Simulation summary

Formula  System  Functional  Remark  Result
O interstitial in amorphous In-Ga-Zn-O (In:Ga:Zn = 2:1:1)  at a site where it rests at charge 0 as a peroxide ion, with O bonded to In at 2.18 Å, Ga at 2.19 Å, In at 2.24 Å, and O bonded to In at 2.11 Å  HISS  a learned potential made the glass; not checked against measurements, and a related check on crystals missed; a single hole may be bound too weakly; one site in one model; a lower form of another sort isn't counted  correlation energy U -1.77 eV
interstitial oxygen near the interface between amorphous HfO2 and the underlying amorphous Al2O3  0.9 Å into the amorphous HfO2 from interface 1, bonded to 1 Hf + 1 O at charge +2, bonded to 2 Al + 1 Hf at charge -2  r2SCAN  one site in one model; includes a wider rearrangement of the stack; not converged with the cell's size; the same calculation in HSE06 missed its lab check  disproportionation energy U_eff for 2 D^q → D^(q+1) + D^(q−1), q = +1 0.54 eV
Al-vacancy defect near the interface between Al2O3 and Al0.25Ga0.75N(0001)  0.8 Å into the Al0.25Ga0.75N from interface 1, the Ga face, (0001), of Al0.25Ga0.75N against Al2O3, at a site bonded to 3 N + 1 O  HSE06  one site in one model; a broken-symmetry spin state; this method missed its lab check  disproportionation energy U_eff for 2 D^q → D^(q+1) + D^(q−1), q = -1 0.72 eV
a-In2O3 with interstitial O  at a site where it rests at charge 0 as a peroxide ion, with O bonded to In at 2.16 Å, In at 2.22 Å, and O bonded to In at 2.11 Å, In at 2.33 Å, In at 2.53 Å  HSE06  a learned potential made the glass; not checked against measurements, and a related check on crystals missed; a single hole may be bound too weakly; one site in one model  correlation energy U -0.62 eV
interstitial C defect in the near-interface region of a SiO2/4H-SiC(1-100) stack  1.0 Å into the amorphous SiO2 from interface 2, bonded to 1 C + 3 Si at charge +2, bonded to 1 C + 2 Si at charge -2  TASK  one site in one model; includes a wider rearrangement of the stack; the defect moves or rebonds away from this site; not converged with the cell's size; the same calculation in HSE06 missed its lab check  disproportionation energy U_eff for 2 D^q → D^(q+1) + D^(q−1), q = 0 3.95 eV
an N vacancy near the interface of SiO2 on the polar faces of Al0.25Ga0.75N  0.7 Å into the Al0.25Ga0.75N from interface 2, the N face, (000-1), of Al0.25Ga0.75N against SiO2, at a site bonded to 1 Al + 2 Ga + 1 Si  HISS  one site in one model; the defect moves or rebonds away from this site; includes a wider rearrangement of the stack; its rebonding leaves an atom further out short of a bond; the same calculation in HSE06 missed its lab check  disproportionation energy U_eff for 2 D^q → D^(q+1) + D^(q−1), q = +2 -1.41 eV; disproportionation energy U_eff for 2 D^q → D^(q+1) + D^(q−1), q = +1 3.12 eV
O_i in a-Ga-Zn-O (Ga:Zn = 1:2)  at a site where it rests at charge 0 as a peroxide ion, with O bonded to Zn at 1.96 Å, Ga at 1.98 Å, and O bonded to Ga at 1.89 Å, Zn at 2.08 Å  HSE06  a learned potential made the glass; not checked against measurements, and a related check on crystals missed; a single hole may be bound too weakly; one site in one model  correlation energy U -0.30 eV
Si monovacancy near the interface between Si4O5N2 and Si(001)  0.6 Å into the Si from interface 2, at a site bonded to 2 O + 2 Si  HISS  one site in one model; a nearby site is lower; a lower state of another sort isn't counted; the defect moves or rebonds away from this site; includes a wider rearrangement of the stack; the carrier is trapped on other atoms nearby; its rebonding leaves an atom further out short of a bond; the same calculation in HSE06 missed its lab check  disproportionation energy U_eff for 2 D^q → D^(q+1) + D^(q−1), q = 0 1.45 eV